Relaxed structures from a DFT study of the reaction I* + H* → HI(g) (recombinative desorption) at an adatom and the nearest rest atom (Ge-I and Ge-H) on otherwise clean Ge(111)-2×2 with adatoms

They can include metastable forms and reference structures, such as a clean host or a free molecule. Learned potentials proposed many of the starting structures, and made any amorphous part.

A slab (Ge99H13I), relaxed in r2SCAN+rVV10 with the first 36 atoms held:
113
Lattice="13.8573 0 0 6.9286 12.0007 0 0 0 30" pbc="T T F"
H 0 0 6
H 6.929 0 6
H 3.464 2 6
H 10.393 2 6
H 6.929 4 6
H 13.857 4 6
H 3.464 6 6
H 10.393 6 6
H 6.929 8.001 6
H 13.857 8.001 6
H 10.393 10.001 6
H 17.322 10.001 6
Ge 0 0 7.54
Ge 6.929 0 7.54
Ge 3.464 2 7.54
Ge 10.393 2 7.54
Ge 6.929 4 7.54
Ge 13.857 4 7.54
Ge 3.464 6 7.54
Ge 10.393 6 7.54
Ge 6.929 8.001 7.54
Ge 13.857 8.001 7.54
Ge 10.393 10.001 7.54
Ge 17.322 10.001 7.54
Ge 2.309 0 8.357
Ge 9.238 0 8.357
Ge 5.774 2 8.357
Ge 12.703 2 8.357
Ge 2.309 4 8.357
Ge 9.238 4 8.357
Ge 5.774 6 8.357
Ge 12.703 6 8.357
Ge 9.238 8.001 8.357
Ge 16.167 8.001 8.357
Ge 5.774 10.001 8.357
Ge 12.703 10.001 8.357
Ge 2.304 0.007 10.81
Ge 5.77 2 10.755
Ge 12.705 2 10.805
Ge 9.237 4.007 10.806
Ge 16.161 3.993 10.811
Ge 5.782 6.003 10.811
Ge 12.705 6.004 10.756
Ge 9.235 7.996 10.81
Ge 16.164 8.006 10.81
Ge 5.776 9.997 10.757
Ge 12.711 9.999 10.81
Ge 16.166 11.995 10.807
Ge 4.631 0.018 11.598
Ge 8.05 1.999 11.584
Ge 4.632 3.98 11.597
Ge 11.566 4.031 11.59
Ge 14.989 5.999 11.604
Ge 4.63 8.02 11.604
Ge 11.56 7.98 11.603
Ge 8.06 10.001 11.603
Ge 18.495 11.97 11.591
Ge 15.005 2 11.664
Ge 8.087 6 11.664
Ge 15.015 10 11.665
Ge 8.019 2.001 14.021
Ge 11.584 4.066 14.027
Ge 18.513 11.936 14.029
Ge 4.664 0.062 14.053
Ge 14.99 2.001 14.138
Ge 4.665 3.936 14.052
Ge 8.093 6.011 14.138
Ge 14.919 5.993 14.061
Ge 11.586 7.918 14.06
Ge 18.512 8.084 14.06
Ge 7.989 10.009 14.06
Ge 15.022 9.992 14.139
Ge 10.399 1.999 14.478
Ge 17.317 6.004 14.486
Ge 10.386 9.991 14.487
Ge 13.846 0.011 15.02
Ge 3.442 1.999 14.961
Ge 6.951 4.008 14.974
Ge 13.846 3.989 15.019
Ge 10.389 5.985 15.018
Ge 6.93 7.993 15.004
Ge 13.861 8.008 15.007
Ge 17.318 10.016 15.019
Ge 13.879 11.992 14.976
Ge 10.398 2.01 16.814
Ge 17.304 6.028 16.883
Ge 10.383 10.006 16.883
Ge 6.959 0.017 17.474
Ge 3.466 2.008 17.45
Ge 6.955 3.993 17.471
Ge 13.73 4.124 17.528
Ge 10.556 5.981 17.526
Ge 13.771 7.847 17.511
Ge 6.847 8.164 17.508
Ge 17.483 10.033 17.528
Ge 20.656 11.885 17.529
Ge 16.215 7.937 18.042
Ge 9.291 8.078 18.032
Ge 9.379 0.174 18.108
Ge 12.506 2.004 18.097
Ge 9.375 3.839 18.109
Ge 16.179 4.134 18.055
Ge 5.652 6.034 18.053
Ge 12.58 9.977 18.058
Ge 9.247 11.881 18.062
Ge 5.773 2.004 18.214
Ge 12.699 6.002 18.775
Ge 19.628 10.002 18.774
Ge 17.313 6.02 19.491
Ge 10.378 9.984 19.491
Ge 10.409 2.006 19.671
H 5.755 2.005 19.753
I 10.411 2.017 22.241
